DFT results

- FePtPdNi (space group I-4m2): SevenNet-l3i5 (machine-learned potential) (remark: without LO-TO splitting) highest zone-center phonon frequency 222 cm⁻¹
- Cs2CaClI3 (space group Immm, No. 71): GGA-PBEsol (remark: without LO-TO splitting) highest zone-center phonon frequency 264 cm⁻¹
- NaCuSe (space group P63/mmc, No. 194): BEEF-vdW (remark: without LO-TO splitting) highest zone-center phonon frequency 261 cm⁻¹
- HfNiC2 (space group P4/nmm, No. 129): GGA-PBEsol (remark: without LO-TO splitting) highest zone-center phonon frequency 1238 cm⁻¹
- PbGe4SiN8 (space group I-4): GGA-PBEsol (remark: without LO-TO splitting) highest zone-center phonon frequency 869 cm⁻¹
- ScZrRuIn (space group P4mm, No. 99): GGA-PBEsol (remark: without LO-TO splitting) highest zone-center phonon frequency 266 cm⁻¹
- Ti5MoCu4 (space group P4/mmm): MACE-MPA-0 (machine-learned potential) (remark: without LO-TO splitting) highest zone-center phonon frequency 231 cm⁻¹
- AlBN2 (space group P3m1): GGA-PBEsol (remark: without LO-TO splitting) highest zone-center phonon frequency 1019 cm⁻¹
- BaCeCo2O6 (space group P4/mmm, No. 123): SevenNet-l3i5 (machine-learned potential) (remark: without LO-TO splitting) highest zone-center phonon frequency 457 cm⁻¹
- SrAl2O4 (space group P21/m): rigid-ion Morse (force field) (remark: without LO-TO splitting) highest zone-center phonon frequency 819 cm⁻¹
- C20H18F2N2O4 (space group P-1), at 1 GPa: HSE06+D3(BJ) (remark: doubtful: the cell isn't fully relaxed; without LO-TO splitting) highest zone-center phonon frequency 3292 cm⁻¹
- Fe3CoPt4Ni4 (space group Pmm2, No. 25): PET-OMat-S (machine-learned potential) (remark: without LO-TO splitting) highest zone-center phonon frequency 250 cm⁻¹